First-principles data

At the r2SCAN+U level, Na₂Mn₃Cl₈ (C2/m, no. 12) shows an electron effective mass of 5.60 electron masses.
At the r2SCAN+rVV10 level, C₁₆H₁₂AgClN₂O₄S (P1̄, no. 2) shows an electron effective mass of 5.60 electron masses.
According to r2SCAN, BaMg2(BO3)2 (P-1) has an electron effective mass of 0.52 electron masses.
According to r2SCAN, Sr₂NiNpS₅ (Cmc2₁, no. 36) has an electron effective mass of 12.00 electron masses.
At the r2SCAN level, monoclinic HfMo₂O₈ (C2/c, no. 15) shows an electron effective mass of 2.00 electron masses.
At the r2SCAN+U level, Co₂MnPaO₆ (P1, no. 1) shows an electron effective mass of 5.00 electron masses.
At the r2SCAN+rVV10 level, Cs2S5 (P212121) shows an electron effective mass of 1.80 electron masses.
At the r2SCAN+U+rVV10 level, FeZrI6 (P-31m) shows an electron effective mass of 2.70 electron masses.